Simulation summary

Within PBEsol, Ge2NbSb2Zr (space group P4mm, #99) is found to have a V/N of 19.6 A^3/atom.
C4Ca3Fe4La (space group I4mm, #107) was studied in HSE06, where its frequency of the lowest Γ-point optical mode (negative values denote imaginary frequencies) equals 88.90 1/cm.